NbRe3S4Te4 [#160]
functional: DFT-PBEsol
E_form: -0.53 eV per atom

zinc-blende Sn0.5Ge0.5
functional: DFT-PBE
E_form: 0.03 eV per atom

Cu4WO4 [I4/mmm]
functional: DFT (LDA)
E_form: -0.99 eV per atom

Li2AgSn [#216]
functional: PW91
E_form: -0.39 eV per atom

In2YAlN4 [#8]
functional: DFT-PBE
E_form: -0.55 eV per atom

Mo6PbSe4S4 [P-1]
functional: PET-OMat-S (machine-learned potential)
E_form: -0.62 eV per atom

Li2FCl [#123]
functional: MS2
remark: doubtful: it includes the strain energy of another functional's geometry
E_form: -2.24 eV per atom

InGa3SeS3 [#156]
functional: PBE+D3(BJ)
E_form: -0.64 eV per atom

Hf2ZrTiN4 [#65]
functional: DFT-PBE
E_form: -1.90 eV per atom

BiTaTe4 [R-3m]
functional: DFT-PBEsol
E_form: -0.11 eV per atom

ordered Zr0.5Hf0.5Se2 [#123]
functional: DFT-PBE
remark: doubtful: it includes the strain energy of another functional's geometry
E_form: -1.01 eV per atom

ZrTi2NbN4 [#10]
functional: DFT-PBE
remark: doubtful: it includes the strain energy of another functional's geometry
E_form: -1.51 eV per atom

SrMgDySbO6 [#216]
functional: SevenNet-0 (machine-learned potential)
E_form: -2.31 eV per atom

Zn6HgTe7 [R3m]
functional: PET-OMAD-S (machine-learned potential)
E_form: -0.36 eV per atom

Sr2SnNbO6 [#123]
functional: DFT-PBE
E_form: -2.46 eV per atom

LuTi2S4I [#123]
functional: DFT-PBE
E_form: -1.31 eV per atom

GeZn3O4 [#156]
functional: AM05
remark: doubtful: it includes the strain energy of another functional's geometry
E_form: -1.20 eV per atom

Cd3SSeTe [#156]
functional: DFT-PBE
E_form: -0.54 eV per atom

ordered CdSe0.5Te0.5 [#166]
functional: MACE-MPA-0 (machine-learned potential)
remark: doubtful: it includes the strain energy of another functional's geometry
E_form: -0.38 eV per atom

In5AlN6 [#157]
functional: PET-OMat-S (machine-learned potential)
E_form: -0.20 eV per atom

layered LiMoO2 [R-3m]
functional: DFT (LDA)
remark: doubtful: it includes the strain energy of another functional's geometry
E_form: -2.22 eV per atom

ordered Na0.25Cs0.75H [#47]
functional: PET-OMat-S (machine-learned potential)
E_form: -0.11 eV per atom

MoIrGe [#129]
functional: DFT-PBEsol
E_form: -0.07 eV per atom

InAlNSb [#156]
functional: DFT-PBEsol
remark: doubtful: it includes the strain energy of another functional's geometry
E_form: 0.00 eV per atom